According to r2SCAN+rVV10, Na6PS5I (F-43m) has a crystal density of 2.07 g/cc, a formation energy with respect to competing phases of 92 meV/atom and an E_coh of 3.17 eV atom⁻¹.
At the r2SCAN+rVV10 level, KZn4As3 (R-3m) shows a crystal density of 5.09 g/cc and an E_coh of 2.47 eV atom⁻¹.
At the DFT (r2SCAN) level, Ta3WC4 (I4/mmm) shows a crystal density of 14.73 g/cc, a formation energy with respect to competing phases of 122 meV/atom, an E_coh of 8.23 eV atom⁻¹ and a D(E_F) of 0.34 per eV per atom.
At the r2SCAN+rVV10 level, Ra3AsI3 (C2) shows a crystal density of 6.37 g/cc, a formation energy with respect to competing phases of 29 meV/atom and an E_coh of 3.56 eV atom⁻¹.
According to r2SCAN+rVV10, Co2SeI2 (I-4m2) has a crystal density of 5.22 g/cc and an E_coh of 3.37 eV atom⁻¹.
At the DFT (r2SCAN) level, Zr2Cu2Be15 (R-3m) shows a crystal density of 3.97 g/cc, a formation energy with respect to competing phases of -11 meV/atom, an E_coh of 4.26 eV atom⁻¹ and a D(E_F) of 0.21 per eV per atom.
At the DFT (r2SCAN) level, Ba3VN3 (P63/m) shows a crystal density of 4.87 g/cc, a formation energy with respect to competing phases of 96 meV/atom, an E_coh of 4.61 eV atom⁻¹ and a D(E_F) of 0.21 per eV per atom.
At the DFT (PBE) level, NaB2F7 (P21) (without spin polarization) shows a crystal density of 2.03 g/cc and an E_coh of 5.06 eV atom⁻¹.
According to DFT (r2SCAN), Li3AsO4 (lithium orthoarsenate) (Pmn21) has a crystal density of 3.20 g/cc and an E_coh of 4.46 eV atom⁻¹. Experimentally, it has a density of 3.07 g/cm³ (orthorhombic, 288 K).
According to DFT (r2SCAN), ReNF (Pca21) (no spin) has a crystal density of 10.61 g/cc, an E_coh of 5.25 eV atom⁻¹ and a D(E_F) of 0.379 per eV per atom.
At the r2SCAN+U level, CuCrCl4F (C2/c) shows a crystal density of 2.88 g/cc and a formation energy with respect to competing phases of 34 meV/atom.
According to r2SCAN+U, Cs5CuNi2O8 (Immm) has a crystal density of 4.33 g/cc and a formation energy with respect to competing phases of 114 meV/atom.
According to DFT (r2SCAN), Zr2Ni9Pt (P-4m2) has a crystal density of 10.03 g/cc, an E_coh of 5.32 eV atom⁻¹ and a D(E_F) of 0.65 per eV per atom.
At the DFT (r2SCAN) level, Tl2TiS3 (P21/m) shows a crystal density of 6.38 g/cc and an E_coh of 3.95 eV atom⁻¹.
According to DFT (r2SCAN), Sr2LaFe2O7 (I4/mmm) has a crystal density of 5.90 g/cc, a formation energy with respect to competing phases of 7 meV/atom, an E_coh of 5.69 eV atom⁻¹ and a D(E_F) of 0.05 per eV per atom.
According to DFT (r2SCAN), SnSeS (P3m1) has a crystal density of 4.88 g/cc and a formation energy with respect to competing phases of 14 meV/atom.
According to DFT (r2SCAN), HfCo2PH (Cmcm) has a crystal density of 10.27 g/cc, an E_coh of 4.95 eV atom⁻¹ and a D(E_F) of 0.35 per eV per atom.
According to DFT (PBE), La2YGa4Cl (I4/mcm) has a crystal density of 6.16 g/cc, a formation energy with respect to competing phases of 10 meV/atom, an E_coh of 4.06 eV atom⁻¹ and a D(E_F) of 0.35 per eV per atom.
According to DFT (r2SCAN), V2O2N (C2/m) has a crystal density of 4.56 g/cc, a formation energy with respect to competing phases of 154 meV/atom, an E_coh of 5.95 eV atom⁻¹ and a D(E_F) of 0.56 per eV per atom.
According to r2SCAN+rVV10, CrI2 (chromous iodide) (C2/m) has a crystal density of 5.21 g/cc, a formation energy with respect to competing phases of 22 meV/atom and an E_coh of 2.79 eV atom⁻¹. Experiment gives it a density of 5.196 g/cm³ (monoclinic). Experiment gives CrI2 (phase not stated) a cohesive energy of 2.65 eV per atom (heats of formation).
According to DFT (r2SCAN), Ta2NiC (P4/nmm) has a crystal density of 13.94 g/cc, an E_coh of 7.50 eV atom⁻¹ and a D(E_F) of 0.49 per eV per atom.
At the DFT (r2SCAN) level, NaCuF4 (P-3) shows a crystal density of 3.75 g/cc, a formation energy with respect to competing phases of 36 meV/atom and an E_coh of 3.52 eV atom⁻¹.
At the r2SCAN+U level, Li2Co3MnO6 (C2/m) shows a crystal density of 5.29 g/cc.
At the DFT (r2SCAN) level, U2TaWN6 (C2/m) shows a crystal density of 12.97 g/cc, an E_coh of 6.84 eV atom⁻¹ and a D(E_F) of 0.29 per eV per atom.